## Hf4FePt [P4/mcc], Os substituting for Fe, 1 in 4
DFT (LDA) results
mean density of states in a window of roughly ±0.4 eV centred on E_F: 1.067 states/eV per atom

## perovskite LuGaO3 [Pnma, no. 62]
r2SCAN+D4 results
calculated direct gap E_g,dir: 4.789 eV

## VCo7 [P-6m2], Pt substituting for Co (site 2 of 3), 1 in 21
DFT (PBEsol) results
remark: doubtful
mean density of states in a window of roughly ±0.4 eV centred on E_F: 1.060 states/eV per atom
spin polarization around the Fermi energy: -26.89 %
net spin magnetisation per cell: 21.95 μ_B
max. atomic spin moment m_s: 1.556 μ_B

## CuPb2 [Fm-3m, no. 225]
DFT (PBEsol) results
remark: doubtful
mean density of states in a window of roughly ±0.4 eV centred on E_F: 0.584 states/eV per atom

## BaAl2Te4 [P4/nbm], (101) surface, 7.8 Å film
DFT (PBEsol) results
specific surface energy: 0.50 J/m²

## La3Pd3PtGa4 [Imm2, no. 44]
PET-MAD-S 1.6 (machine-learned potential) results
E_f: -0.92 eV per atom

## La2Pd6B [P-3m1, no. 164], (0001)-oriented surface, t_film = 15.9 Å
HSE12s results
remark: doubtful: it includes the strain energy of another functional's geometry
specific surface energy: 0.85 J/m²

## Al2PAs [Pca21, no. 29], (100)-oriented surface, t_film = 3.4 Å
DFT (LDA) results
E_vac − E_CBM: 4.01 eV

## Sc3Se [Cmcm, no. 63], (001)-oriented surface, t_film = 16.9 Å
vdW-DF3-opt2 results
remark: doubtful: it includes the strain energy of another functional's geometry
specific surface energy: 1.57 J/m²

## Sr14CaMg [P4/mmm, no. 123], neutral vacancy on the Sr sublattice (site 5 of 5), 32-atom supercell
DFT (r2SCAN) results
mean density of states in a window of roughly ±0.4 eV centred on E_F: 1.230 states/eV per atom

## MgHg3SeTe3 [R3m, no. 160], (11-20)-oriented surface, t_film = 6.8 Å
hybrid DFT (HSE06) results
E_vac − E_CBM: 3.92 eV

## PdAl3 [Pnma], (100) surface, 13.4 Å film
DFT (LDA) results
calculated bandgap energy: 0.00 eV

## A15 Nb3Al [Pm-3n, no. 223], Y-on-Nb substitution, 1-in-24 replacement
DFT (r2SCAN) results
substitution energy E_sub: 1.08 eV

## BeCu2I4 [I-42m], neutral I interstitial, 35-atom cell
DFT (PBEsol) results
remark: doubtful
net spin magnetisation per cell: 0.333 μ_B
max. atomic spin moment m_s: 0.058 μ_B

## MoAl5 [P6322, no. 182], Nb-on-Al substitution (site 2 of 3), 1-in-40 replacement
SevenNet-0 (machine-learned potential) results
substitution energy E_sub: -0.78 eV

## NiO2 [R-3m, no. 166], free-standing 2D crystal, 2L
LAK results
hole conductivity effective mass (directional harmonic mean): 3.775 mₑ

## GeSb4Se7 [P-3m1], S substituting for Se (site 1 of 4), 1 in 21
HSEsol results
calculated largest eigenvalue gap in the neighborhood of the Fermi level: 0.346 eV
calculated HOMO-LUMO energy gap ΔE_HL: 0.346 eV

## Pb7S3Se4 [C2/m, no. 12]
hybrid DFT (HSE06) results
lattice parameter a: 18.75 Å
b lattice parameter: 4.304 Å
unit-cell parameter c: 10.54 Å
density ρ: 7.845 g/cm3
average distance from each atom to its closest neighbor: 3.016 Å
lattice parameter β (conventional cell): 112.0 °

## K2HSBr [P21/m, no. 11]
DFT (PBEsol) results
lattice parameter a: 6.537 Å
b lattice parameter: 4.791 Å
unit-cell parameter c: 8.848 Å

## BaMgAg [P4/nmm, no. 129], (100)-oriented surface, t_film = 7.0 Å
DFT (r2SCAN) results
WF: 2.72 eV

## In2GeTe [I-42d, no. 122]
PET-OMat-S+D3(BJ) (machine-learned potential) results
Hill shear modulus: 18.41 GPa
Young's modulus (Voigt–Reuss–Hill average): 47.96 GPa
elastic constant C11: 54.62 GPa
elastic constant C12: 33.31 GPa
elastic constant C13: 32.61 GPa
elastic constant C33: 59.06 GPa

## CsTlZn2Sb2 [P-3m1, no. 164], (11-20)-oriented surface, t_film = 6.8 Å
vdW-DF3-opt1 results
E_vac − E_CBM: 3.29 eV

## K6Na6Bi3Sb [Cm, no. 8]
DFT (PBEsol) results
energy of mixing ΔE_mix (reference states: K3Na3Bi2 and K3Na3Sb2, both in space group P3m1): 1.374 meV atom⁻¹

## GaSe [C2/m, no. 12], free-standing 2D crystal, 2L
rev-vdW-DF2 results
energy of cleavage: 0.27 J/m²